r²SCAN run on TiC (Fm-3m, no. 225), interstitial He (He_i), another low-energy configuration, substitutional He on the C sublattice with the ejected C left off-lattice, He with 6 Ti and 4 C neighbors and 0.43 Å from the closest C site of the perfect crystal (remark: not checked against measurements) finished: relative energy E_rel with respect to the site most favoured by r2SCAN (He with 6 Ti and 4 C neighbours, host C pushed off its lattice site, no zero-point correction) = 0.08 eV
r²SCAN run on TiSi (Pnma), interstitial Br, another low site, Br takes a site of Si and pushes that atom out, Br next to 5 Ti and 2 Si, host Si displaced off the lattice sites, 0.59 Å from the nearest ideal Si site (remark: not checked against measurements; the lowest interstitial has a host atom off its site, which may take a high barrier to reach; the small cell strains the interstitial, raising its energy) finished: relative energy E_rel with respect to the site most favoured by r2SCAN (Br with 5 Ti and 2 Si neighbours, host Si pushed off its lattice site, no zero-point correction) = 0.05 eV
PBEsol on rescaled r²SCAN geometries run on WC (P-6m2), interstitial Br, another low site, Br takes a site of C and pushes that atom out, Br next to 6 W and 9 C, host C displaced off the lattice sites, 0.07 Å from the nearest ideal C site (remark: not checked against measurements; the small cell strains the interstitial, raising its energy) finished: relative energy E_rel with respect to the site most favoured by r2SCAN (Br with 6 W and 9 C neighbours, host C pushed off its lattice site, no zero-point correction) = 0.18 eV
r²SCAN+rVV10 on rescaled r²SCAN geometries run on NbC (Fm-3m, no. 225), interstitial Cl (Cl_i), another low-energy configuration, substitutional Cl on the C sublattice with the ejected C left off-lattice, Cl with 6 Nb and 7 C neighbors and 0.12 Å from the closest C site of the perfect crystal (remark: not checked against measurements; the small cell strains the interstitial, raising its energy) finished: relative energy E_rel with respect to the site most favoured by r2SCAN (Cl with 6 Nb and 6 C neighbours, host C pushed off its lattice site, no zero-point correction) = 0.12 eV
PBEsol on rescaled r²SCAN geometries run on Mo2C (Pbcn), interstitial F, another low site, F next to 6 Mo and 5 C, 1.87 Å from the nearest ideal Mo site (remark: not checked against measurements) finished: energy relative to the most stable r2SCAN site (F with 3 Mo and 1 C neighbors) excluding zero-point energy = -0.09 eV